First-principles data

- InSc<sub>2</sub>N<sub>3</sub> in I4/mmm, #139, -0.5% isotropic strain within the (001) plane: PBE theoretical bandgap energy 0.56 eV
- magnesium monosulfide in P6<sub>3</sub>mc, #186: WC theoretical bandgap energy 3.21 eV
- Hg2TeS in P-4m2: PBE theoretical bandgap energy 0.00 eV
- lanthanum copper oxyselenide in P4/nmm, #129: HSE06 theoretical bandgap energy 2.77 eV; vs lab value: band gap = 2.8 eV (ZrCuSiAs type)